When YNiSi (#62) (compare: structure) is calculated with LDA, the volume in LDA is 16.06 Å³ per atom and the formation energy in LDA is -0.893 eV per atom.